Calculated properties

Calculations on W diffusion along the coincidence interface of Ru(0001) with bcc Ta(110) (matched at 6:5 surface cells, rotated by 19.5°, Ta strained by 0.2% and -1.8%) with DFT-PBEsol (remark: the same calculation in r2SCAN missed its lab check; an idealized interface; metastable, as the host can rebuild around the defect) yield an energy of the pair of substitutional W and a vacancy on Ru sites above the most stable state of W there of 1.94 eV.